Simulation summary

Formula, Space group, Case, Theory, Remark, Isotropic ²⁷Al HFCC [MHz], Axial hyperfine coupling constant b of ²⁷Al with A∥ = a + 2b [MHz]
wurtzite AlN, P6_3mc, "nitrogen interstitial, charge -2, spin 1/2, about Cs symmetry, nucleus: Al with 4 N at 1.77 to 1.90 Å, 3.1 Å from the atom with the most spin", DD-PBE0 on HSE06 geometries, this charge is never the stable one; the isotropic part lacks core polarization, -11.9, 1.17
α-Al2O3, R-3c, "Sb on Al's site, charge +1, spin 1/2, about C3 symmetry, nucleus: Al with 6 O at 1.83 to 2.00 Å, 3.47 Å from the atom with the most spin, mean of 3 alike", r2SCAN on HSE06 geometries, this charge is never the stable one; the isotropic part lacks core polarization, -2.04, 0.47